Computed values

compound, case, theory, remark, result
β-Si3N4(0001) with surface group densities of 6.0 nm⁻² for NH2 and 6.0 nm⁻² for NH, "etch step (*N)SiF3 + FNO(g) → *N(NO) + SiF4(g) (FNO breaking the last Si-N back bond; once the site has reacted with 2 HF), in-plane cell area of 1.50 nm²", transition-state theory on HSE06-D3(BJ)//r2SCAN+rVV10 with a ωB97M-V cluster correction, r2SCAN+rVV10 missed its lab check on barriers; a lower path may exist, "base-10 logarithm of the reaction rate in s⁻¹ per unoccupied site, starting from the gaseous reactant at 1 Torr and 25 °C -3.3; base-10 logarithm of the reaction rate in s⁻¹ per unoccupied site, starting from the gaseous reactant at 1 Torr and 250 °C -1.6; base-10 logarithm of the reaction rate in s⁻¹ per unoccupied site, starting from the gaseous reactant at 1 Torr and 600 °C -0.6; decadic logarithm of the barrier-crossing rate constant in s⁻¹ from the adsorbed state at 25 °C 2.8; decadic logarithm of the barrier-crossing rate constant in s⁻¹ from the adsorbed state at 250 °C 6.5; decadic logarithm of the barrier-crossing rate constant in s⁻¹ from the adsorbed state at 600 °C 8.5"
α-cristobalite SiO2(101) with a single-silanol density of 4.9 nm⁻², "band of the bend of OH bonded to Hf and Si (mixed with the Si-O stretch of OH bonded to Si; bend of OH bonded to Si; 2 modes per cell) at the reacting site before the step Hf-O-H* + Ti(OMe)4 → Hf-O-Ti(OMe)3* + MeOH (earlier: HfCl4 binds at O-H and loses Cl as HCl, then H2O replaces the grafted group's Cl with OH, releasing HCl (three times)), simulation cell of 1.6 nm²", r2SCAN+rVV10, not checked against measurements, surface-normal component of the infrared intensity per cell 16 km/mol
amorphous-phase Ga2O3, "Ga atom (bonded to 4 O; 3.03 Å from the defect) at an O vacancy (charge +2; the missing O was bonded to 3 Ga; nearest metals Ga at 2.4 Å, Ga at 2.7 Å, Ga at 2.8 Å, Ga at 3.0 Å and Ga at 3.0 Å)", r2SCAN, "not checked against measurements; a learned potential made the glass; without the cell's charged background, about 0.2 eV higher per unit of positive charge; with the core hole its sign may differ", initial-state ΔBE(Ga 1s) vs. the Ga mean in the defect-free film -0.27 eV; initial-state Ga 1s core-level binding energy shift relative to the same atom in the defect-free structure -0.19 eV
amorphous InGaZnO_x (In/Ga/Zn molar ratio 3/2/1), "Zn atom (bonded to 4 O; to 5 O without the defect; 3.10 Å from the defect) at an O vacancy with one H 2.4 Å away (charge -1; as H on metal; the missing O was bonded to 1 In, 1 Ga and 2 Zn; the metals nearest to the vacant site are In at 1.7 Å, In at 1.9 Å, Ga at 2.5 Å, In at 2.5 Å and In at 3.4 Å)", r2SCAN, "such values missed their lab check; a learned potential made the glass; it may ionize in a larger cell; metals trap two of the electrons, and in HSE06 such forms are almost never as stable as charge +1", ⁶⁷Zn quadrupole coupling constant (C_Q) -19.0 MHz; asymmetry parameter of the nuclear quadrupole interaction 0.28